Simulation summary

Compound	Space group	Case	Method	Remark	Result	experiment
ZnCdTe2	R3m	-	PBEsol	-	reciprocal of the direction-averaged inverse hole effective mass 0.162 m0	-
ZrHfPb2O6	Fm-3m	-	PBEsol	doubtful	reciprocal of the direction-averaged inverse hole effective mass 0.714 m0	-
rutile (TiO2)	-	(001) in-plane biaxial strain of +1.5%	PBEsol	-	reciprocal of the direction-averaged inverse hole effective mass 6.830 m0	unstrained TiO2 (anatase, I41/amd): hole mass 0.8 m_e (298 K)
PbGe3Se4	Pm	-	rev-vdW-DF2	-	reciprocal of the direction-averaged inverse hole effective mass 0.426 m0	-
GeSi2	P-3m1	-1.2% [1-100] uniaxial strain	rSCAN	-	reciprocal of the direction-averaged inverse hole effective mass 0.178 m0; E_strain 1.578 meV atom⁻¹; σ (uniaxial, tension positive) -1.994 GPa	-
W3S5Se	-	sheet, +2.25% uniaxial strain along a shortest lattice vector, other dimensions held	r2SCAN	doubtful	reciprocal of the direction-averaged inverse hole effective mass 1.890 m0	-
LaSb5O12	R-3m	-	LDA	doubtful	reciprocal of the direction-averaged inverse hole effective mass 2.013 m0	-
CsCuH2O2	C2	-	r2SCAN	doubtful	reciprocal of the direction-averaged inverse hole effective mass 4.852 m0	-
Ti3SiO8	C2/m	(001) in-plane biaxial strain of +1.6%	GFN1-xTB (tight binding)	-	reciprocal of the direction-averaged inverse hole effective mass 0.932 m0; E_strain 4.794 meV atom⁻¹; ⟨σ∥⟩ (tension positive) 5.349 GPa	-
Sn2PbBaO6	P4/mmm	+1.2% shear deformation between [100] and [001]	PBEsol	doubtful	reciprocal of the direction-averaged inverse hole effective mass 1.408 m0	-
Ga2BaAs2	P2_1/c	(010) in-plane biaxial strain of -4.5%	PBEsol	-	reciprocal of the direction-averaged inverse hole effective mass 0.474 m0; ⟨σ∥⟩ (tension positive) -4.775 GPa	-
TiSiC2	R3m	-	rev-vdW-DF2	-	reciprocal of the direction-averaged inverse hole effective mass 1.415 m0	-
MgKBO3	P6_3/mmc	-	r²SCAN+rVV10	-	reciprocal of the direction-averaged inverse hole effective mass 1.276 m0	-
H4ScNF4	I4/mcm	6 GPa	LDA	doubtful	reciprocal of the direction-averaged inverse hole effective mass 1.374 m0	-
YKS2	R-3m	-	PBE	-	reciprocal of the direction-averaged inverse hole effective mass 0.578 m0	-
MgZn5O6	C222	-1.5% uniaxial strain along [001]	PBEsol	-	reciprocal of the direction-averaged inverse hole effective mass 0.515 m0; E_strain 0.475 meV atom⁻¹; σ (uniaxial, tension positive) -0.750 GPa	-
beta-MgCl2	-	(0001) in-plane biaxial strain of +1%	LDA	-	reciprocal of the direction-averaged inverse hole effective mass 1.020 m0; E_strain 0.920 meV atom⁻¹; ⟨σ∥⟩ (tension positive) 0.885 GPa	-
MgNaBO3	C2/c	-	GLLB-SC	doubtful	reciprocal of the direction-averaged inverse hole effective mass 2.430 m0	-
Ga2FeLaO6	I-42m	-	PBEsol	-	reciprocal of the direction-averaged inverse hole effective mass 0.992 m0; maximum local spin moment 3.898 Bohr magnetons	-
TlGeI3	R3m	+0.8% [0001] uniaxial strain	LDA	-	reciprocal of the direction-averaged inverse hole effective mass 0.265 m0	-
elpasolite YNaCs2Cl6	-	in the Cs2NaLaCl6 lattice	PBEsol	doubtful	reciprocal of the direction-averaged inverse hole effective mass 1.978 m0	-
NbTaLi2O6	R3	-	PBEsol	-	reciprocal of the direction-averaged inverse hole effective mass 2.086 m0	-
Al2TeSe	R3m	-	PBE+D3(BJ)	-	reciprocal of the direction-averaged inverse hole effective mass 0.330 m0	-
HfSnGe2O8	Cmm2	-	LDA	-	reciprocal of the direction-averaged inverse hole effective mass 1.640 m0	-
InAlSn2O6	R3	-0.5% biaxial strain in the (0001) plane	LDA	-	reciprocal of the direction-averaged inverse hole effective mass 2.273 m0	-
ZrHfSn2O6	P4/mmm	-	AM05	doubtful	reciprocal of the direction-averaged inverse hole effective mass 0.385 m0	-
In4CdZnSe8	C2	+1% [001] uniaxial strain	LDA	-	reciprocal of the direction-averaged inverse hole effective mass 0.253 m0	-
Ge7Si3	R3m	-	PBE	-	reciprocal of the direction-averaged inverse hole effective mass 0.071 m0	-
Sb2O2ClBr	-	2D sheet, +4.8% in-plane uniaxial strain perpendicular to the shortest lattice vector, other dimensions fixed	PBEsol	-	reciprocal of the direction-averaged inverse hole effective mass 0.916 m0; σ2D (uniaxial, tensile positive) 1.910 N/m	-
AgLiS	P4/nmm	-	PBE+SOC	doubtful	reciprocal of the direction-averaged inverse hole effective mass 0.956 m0	-
CdZnAl4O8	F-43m	-	mBJ	-	reciprocal of the direction-averaged inverse hole effective mass 1.165 m0	-
orthorhombic CaBr2	-	+0.5% [010] uniaxial strain	PBE	-	reciprocal of the direction-averaged inverse hole effective mass 0.912 m0; E_strain 0.038 meV atom⁻¹; σ (uniaxial, tension positive) 0.069 GPa	-